Calculated properties

r²SCAN predicts that ordered CdS0.8Se0.2 (space group R3m, no. 160) (-1% biaxial strain in the (0001) plane) has a calculated minimum direct energy gap of 1.146 eV.

GGA-PBEsol predicts that Pd5Ag2S (space group I4mm, no. 107) has a density ρ of 10.49 g/cm3, an average nearest-neighbor distance of 2.373 Å, a lattice parameter a of 6.764 Å, a length of lattice vector c of 5.398 Å and a mean distance between the sulfur site and the 9 closest atoms of 2.685 Å.

MACE-MPA-0+D3(BJ) (machine-learned potential) gives YAu3O6 (space group C2/m) a volume per atom of 14.1 A^3/atom.

CAM-B3LYP gives Cs2LiAgBr2Cl2 (space group Pmm2, no. 25) a calculated VBM–CBM gap of 6.77 eV.

GGA-PBEsol predicts that ordered Sn0.5Si0.5N (space group Ima2, no. 46) (at 5 GPa) (remark: doubtful) has a m_h* (harmonic average over directions) of 0.451 m₀.

r²SCAN gives SrAuAg (space group C2/m, no. 12) a density of states within about 0.2 eV of the Fermi energy of 0.305 states/eV per atom.

MS2 predicts that SnAl2C (space group R-3m, no. 166) has a density of states within about 0.2 eV of the Fermi energy of 0.246 states/eV per atom and an average electron speed at the Fermi level of 10.21 10⁵ m/s.

PET-OMAD-S (machine-learned potential) predicts that a sheet of Nb2S2SeTe has a formation enthalpy of -0.88 eV/atom.

HSE gives Zr2Co3Ni (space group R-3m, no. 166) a volume per atom of 13.3 A^3/atom.

PET-OMat-S (machine-learned potential) predicts that Mg6S3SeTe2 (space group Cm, no. 8) has a Hill shear modulus of 15.45 GPa, an aggregate Young's modulus Y (VRH) of 41.42 GPa, a Poisson's ratio (Voigt–Reuss–Hill average) of 0.341, a longitudinal acoustic velocity (polycrystalline average) of 4.664 km s⁻¹, a transverse acoustic velocity v_T in polycrystalline form of 2.293 km s⁻¹ and a Debye temperature from elastic wave velocities of 255.1 K.

GGA-PBEsol predicts that NdVO3 (space group Pm-3m, no. 221) has a density of states within about 0.2 eV of the Fermi energy of 1.520 states/eV per atom and a spin polarization near the Fermi level of 73.94 %.

HSE gives CaLaGaGe (space group Amm2, no. 38) (remark: without LO-TO splitting) a highest phonon wavenumber at q = 0 (without LO–TO splitting) of 200 cm^-1.